atomic H adsorbed on Ru(0001) precovered with 1.9 (EtCp) per nm², 1.59 nm² cell by optB88-vdW//rev-vdW-DF2 (remark: the same calculation in rev-vdW-DF2 missed its lab check on clean surfaces) -> formation energy (against H2(g)) -0.56 eV
amorphous InGaZnO₄ (quenching rate = 270 K/ps) with one O atom replaced by Cl, 3-fold O site, pre-defect distances 1.82/1.84 Å to Ga and 2.31 Å to In by DD-PBE0 (remark: a learned potential made the glass; not checked against measurements; one site in one model; may include the glass's own relaxation; includes a lasting rearrangement of the glass) -> transition level below conduction band (+1/-1) 0.20 eV
Fe on W's site beside a vacancy of S in free-standing monolayer 2H-WS2 by HSE06 (remark: a hybrid suits the metal reservoir poorly; a lower bound, as the guest's own compounds aren't counted; not checked against measurements) -> formation energy when neutral (W-rich, with Fe from bcc Fe) 4.07 eV, formation energy when neutral (S-rich, with Fe from bcc Fe) 2.70 eV
dissociation of adsorbed MoOBr₄ into MoBr₄* and O* on Si-terminated t-MoSi₂(112) (tetragonal) by RPBE//rev-vdW-DF2 (remark: the surface itself rearranges; a lower path, on which other bonds change too, may exist; only an estimate, as no saddle converged) -> activation barrier from the adsorbed reactant 0.63 eV
loss of one H atom from adsorbed CH₂CC to the Ni/Si-terminated NiSi(111) surface, leaving CHCC* and H* by r²SCAN+rVV10//rev-vdW-DF2 (remark: not checked against measurements) -> reaction energy (each species adsorbed separately) -0.46 eV
NH₂/NH-terminated β-Si₃N₄(0001) (6.0 NH₂ nm⁻², 6.0 NH nm⁻²), reaction N-H* + Zr(NEtMe)4 → N-Zr(NEtMe)3* + HNEtMe (first ligand exchange), surface supercell of 1.50 nm² by r²SCAN+rVV10 (remark: not checked against measurements) -> adsorption energy before reaction (negative if bound) -0.92 eV, reaction energy (from the separated reactants to the separated products) -0.58 eV, reaction energy (from the separated reactants to the separated products, at the best site found) -0.68 eV, reaction energy (from the separated reactants to the adsorbed products, before desorption) -0.53 eV
first transition state in the aqueous cleavage of the Ge-S bond of Ge(OH)3-SGeH3 (a cluster model of sulfur-passivated germanium) by HF with H3O⁺, 3 further explicit waters, etchant at 1 mol/L, its parts already together, associative path; at this point: Ge-F forms and H transfer by ωB97M-V/SMD//B3LYP-D4 -> Ge-S Wiberg bond order (bond to the leaving group) 0.98, intrinsic atomic orbital charge on the central Ge 1.50 e, intrinsic atomic orbital charge on the leaving S -0.43 e, Ge-F Wiberg bond order (forming bond) 0.20
gas-phase reaction NiMe2(cod) → NiMe2 + cod, cod: 1,5-cyclooctadiene by a collision-limit estimate on r²SCAN-D4//PBE0-D3(BJ) (remark: not checked against measurements; a ground state's spin is unsure) -> log10 of an upper bound on the high-pressure rate constant in s⁻¹ (200 °C) -2.1, log10 of an upper bound on the high-pressure rate constant in s⁻¹ (300 °C) 1.8, log10 of an upper bound on the high-pressure rate constant in s⁻¹ (400 °C) 4.6
corundum (Al₂O₃), Mg(Al) defect, charge +1, spin 1, about C1 symmetry, nucleus: O with 3 Al at 1.87 to 2.05 Å and 1 Mg at 2.36 Å, with the most spin by PBEsol on HSE06 geometries -> isotropic ¹⁷O hyperfine coupling a -12.1 MHz, axial ¹⁷O hyperfine coupling b (A∥ = a + 2b) -36.8 MHz, quadrupole coupling eQVzz/h of ¹⁷O -6.97 MHz, net spin on the atom (in its Voronoi cell) 0.482 electrons
Pd₅TlSe in P4/mmm, geometry optimized at the r²SCAN level by LAK -> ballistic conductance per area (across the (001) plane) 0.317 ×10¹⁵ S/m², ballistic conductance per area (across the (100) plane) 0.324 ×10¹⁵ S/m², ballistic conductance per area (across the (110) plane) 0.369 ×10¹⁵ S/m², ballistic conductance per area (across the (101) plane) 0.350 ×10¹⁵ S/m², ballistic conductance per area (across the (111) plane) 0.374 ×10¹⁵ S/m²
pyridine adsorbed on amorphous SiO2 with 4.1 Si-CH3 per nm², undissociated, 0.69 molecules/nm² by ωB97M-V//r²SCAN+rVV10 (remark: not checked against measurements; one small patch, and a learned potential made the glass) -> adsorption energy (negative if bound) -0.72 eV
wurtzite AlN in P6₃mc, Nᵢ defect, charge +1, spin 1, about Cs symmetry, nucleus: N with 4 Al at 1.84 to 1.91 Å, 2.78 Å from the atom with the most spin, mean of 6 alike by HSE06 -> principal ¹⁴N hyperfine value (smallest in size) 1.81 MHz, principal ¹⁴N hyperfine value (middle in size) 1.85 MHz, principal ¹⁴N hyperfine value (largest in size) 4.46 MHz, core-polarization part of the isotropic ¹⁴N hyperfine coupling -0.71 MHz
CHCC(ads) → CCC(ads) + H(ads) on the Ni(111) surface by harmonic transition-state theory on RPBE//rev-vdW-DF2 -> log10 of the forward rate constant in s⁻¹ (200 °C) 1.0, log10 of the forward rate constant in s⁻¹ (300 °C) 3.2, log10 of the forward rate constant in s⁻¹ (400 °C) 4.8, log10 of the backward rate constant in s⁻¹ (300 °C, per site at unit coverages) 6.7
Si₂ON₂ in Cmc2₁, Er(Si) defect by r2SCAN (remark: this charge state isn't settled) -> Bader charge of the Er atom (defect charge +3) 2.13 e, Bader charge of the Er atom (defect charge -1) 2.04 e
a-Ta₂O₅ with an OH site density of 4.7 sites/nm², reaction C5H7O2* + H* → Hacac at a full inhibitor layer of acetylacetone (enol) (bound by Hacac + OH* → C5H7O2* + H2O; 3.1 per nm²), supercell area of 1.27 nm² by transition-state theory on rev-vdW-DF2//r²SCAN+rVV10 (remark: r2SCAN+rVV10 missed its lab check on layers' densities and losses; a higher saddle may lie on the way; one patch of a glass that a learned potential made; other bonds change too; the loss may only thin the layer; the slab has a lower form) -> log10 of the net rate per site in s⁻¹, ignoring competing reactions (150 °C) 0.4, log10 of the net rate per site in s⁻¹, ignoring competing reactions (250 °C) 3.0, log10 of the net rate per site in s⁻¹, ignoring competing reactions (350 °C) 4.7, log10 of the net rate per site in s⁻¹, ignoring competing reactions (450 °C) 6.0
bare W(110) surface, MoO2Cl2 adsorbed on a full inhibitor layer of acetic acid (bound by AcOH → C2H3O2* + ½ H2; 7.4 per nm²), less one molecule per cell,, supercell area of 1.48 nm² by optB88-vdW//r²SCAN+rVV10 (remark: not checked against measurements; the inhibitors move aside, over an unknown barrier) -> molecular adsorption energy (negative if bound) -1.19 eV
Sb substituting for one Ti atom at a depth of 2.2 Å in Ti(0001) by RPBE on rescaled rev-vdW-DF2 geometries (remark: the same calculation in rev-vdW-DF2 missed its lab check on pure metals; magnetic, but relaxed without spin; reference state: magnetic, but relaxed without spin) -> segregation energy (from the like site 4.5 Å deep, negative if this site is favored) 0.41 eV
reaction N2* → 2 N* on Si-terminated C49-TiSi2(021) (axes a < c < b) by harmonic transition-state theory on r²SCAN+rVV10//rev-vdW-DF2 (remark: the same calculation in rev-vdW-DF2 missed its lab check on barriers) -> log10 of the forward rate constant in s⁻¹ (200 °C) 12.1, log10 of the forward rate constant in s⁻¹ (300 °C) 12.3, log10 of the forward rate constant in s⁻¹ (400 °C) 12.4, log10 of the backward rate constant in s⁻¹ (300 °C, per site at unit coverages) -10.4, log10 of the reaction probability per collision from the gas (300 °C) -1.8
amorphous In-Ga-Zn oxide (In:Ga:Zn = 3:1:2), O atom (bonded to 1 In and 3 Zn; 3.89 Å from the defect) at an O vacancy holding one H (charge +1; as H on metal; the missing O was bonded to 2 In and 1 Ga; nearest metals Ga at 1.8 Å, In at 2.2 Å, In at 2.4 Å, Ga at 3.4 Å and Zn at 3.5 Å) by LAK on r²SCAN geometries (remark: such values missed their lab check; a learned potential made the glass; the sign means little, as η is near 1) -> quadrupole coupling C_Q of ¹⁷O 2.62 MHz
Sn at the Cu(111)/TaN(0001) coincidence interface with Ta-terminated WC-type TaN, 1 solute per 0.66 nm², 4:3 surface unit cell match, twist angle 30°, TaN strain -0.6% and -0.6% by PBEsol (remark: the same calculation in r2SCAN missed its lab check; an idealized interface, with no sites tried inside the TaN; the conductor would break within itself first) -> Rice-Wang change in the work of separation per solute atom (negative if embrittling) (solute on the TaN fracture surface) -1.23 eV
a free-standing (100) film of 6 cation layers cut from antipolar orthorhombic (Pbca) HfO2, indexed on a 10.0 × 5.2 × 5.0 Å cell, with 1 HCl taken up on each face per 26 Å² cell by PBEsol on r²SCAN+rVV10 geometries (remark: not checked against measurements) -> surface energy (mean of both faces, relative to the crystal and free HCl at 0 K) 0.77 J/m², energy relative to the bulk monoclinic (P21/c) phase and free HCl at 0 K 253.3 meV per cation, energy of the crystal that it was cut from relative to the bulk monoclinic (P21/c) phase 42.3 meV per cation, energy change from the bare film (per HCl taken up, negative if favorable) -1.932 eV
antiparallel BL HfSe₂ in the AbC AcB → AbC BaC sliding transition, with +2% biaxial strain applied, stacking notation starts at the bottom, capitals mark anions by rev-vdW-DF2 (remark: not checked against measurements; sensitive to the choice of valence shells) -> energy of a shear domain wall (Frenkel-Kontorova model) 0.630 eV/nm, energy of a tensile domain wall (Frenkel-Kontorova model) 0.963 eV/nm, width of a tensile domain wall (Frenkel-Kontorova model) 6.67 nm
H₂S adsorption on hydroxylated hexagonal La₂O₃(0001), OH coverage 10.0 nm⁻², coverage 0.83 per nm², reacted: split into SH (on La) and H (on O), 1 S-H bond opened by ωB97M-V//r²SCAN+rVV10 (remark: not checked against measurements; one of several forms of this termination; the surface is metastable, as it has a lower form; other products may be lower) -> reactive adsorption energy from the gas (negative if exothermic) -1.28 eV
amorphous oxide with a metal composition of In:Ga:Zn = 4:2:3, O atom (bonded to 4 In; 3.86 Å from the defect) at an O vacancy (charge +2; the missing O was bonded to 2 In and 1 Zn; nearest metals Zn at 2.0 Å, In at 2.4 Å, In at 2.6 Å, In at 3.1 Å and Zn at 3.1 Å) by HSE06 on r²SCAN geometries (remark: such values missed their lab check; a learned potential made the glass) -> quadrupole coupling C_Q of ¹⁷O -2.92 MHz
gaseous WOCl4, 10 Pa in a N₂ background of 100 Pa by ωB97M(2)//PBE0-D3(BJ) (remark: not checked against measurements) -> log10 of the equilibrium fraction of formula units that are monomers (100 °C) 0.0, log10 of the equilibrium fraction of formula units that are monomers (200 °C) 0.0, log10 of the equilibrium fraction of formula units that are monomers (300 °C) 0.0, log10 of the equilibrium fraction of formula units that are monomers (400 °C) 0.0
Al–O bond cleavage in the Al silicate cluster model [Al(OH)₃-OSi(OH)₃]⁻ by OH⁻ in aqueous solution, reactants plus 3 explicit H2O, etchant conc. 1 M, hydrolysis route by ωB97M-V/C-PCM//B3LYP-D4 (remark: this method missed its lab check; continuum solvation is poor at so high a charge; the metal has fewer neighbors than in many solids, so may react far more easily than its film; the metal may hold too few waters; ωB97M-V's barriers on metals are below measured ones; forms with a further bridge, which can be much lower, were left out) -> Gibbs energy barrier at 25 °C (largest rise from the reactants or any minimum reached first) 45.3 kJ/mol, log10 of the Eyring rate per bond in s⁻¹ (25 °C, 1 mol/L of etchant) 4.8
aqueous-phase [Au(C₅H₇O₂)(H₂O)], linear, singlet, ligand bound by 1 C; ligand, in any protonation state: acetylacetonate by ωB97M-V/SMD//B3LYP-D4 with 12 explicit outer waters -> total intrinsic atomic orbital charge on the outer waters -0.05 e
gas-phase ion-pair formation e⁻ + Mo(NtBu) → Mo⁻ + NtBu⁺ (rearranged) + e⁻ by r²SCAN-D4//ωB97X-D3(BJ) (remark: not checked against measurements; a ground state's spin is unsure) -> thermochemical threshold energy at 0 K 8.44 eV
rutile-structured TiO₂ with 2 aluminum substituted for titanium and 1 missing oxygen atom per 12 formula units, zero-stress geometry in Pm, lowest-energy atomic arrangement found, directions of the perfect rutile cell, taking a ≤ b by PBEsol on r²SCAN+rVV10 geometries (remark: this method missed its lab check) -> optical permittivity along a 6.14, optical permittivity along b 6.14, optical permittivity along c 7.40
Rh surface vacancy on MnP-structured RhSi(010) with mixed Rh–Si termination, bulk-truncated surface by RPBE (remark: the same calculation in r2SCAN missed its lab check on pure metals' adatoms) -> migration barrier (along [100]) 0.85 eV, activation energy of diffusion, formation plus migration (along [100], stoichiometric crystal at 300 °C) 1.58 eV
process OsOCl₄(g) + e⁻ → OsCl₄(g) + O⁺(g) + 2e⁻ by r²SCAN-D4//ωB97X-D3(BJ) (remark: not checked against measurements; a ground state's spin is unsure) -> thermochemical threshold energy at 0 K 18.59 eV
the third intermediate in the aqueous cleavage of the Si-N bond of Si(NH2)2F-NHSiH3 (a cluster model of silicon nitride) by H3PO4, 6 further explicit waters, etchant at 1 mol/L, associative path; at this point: adduct by ωB97M-V/SMD//B3LYP-D4 -> Si-N Wiberg bond order (bond to the leaving group) 0.70, intrinsic atomic orbital charge on the central Si 1.78 e, intrinsic atomic orbital charge on the leaving N -1.18 e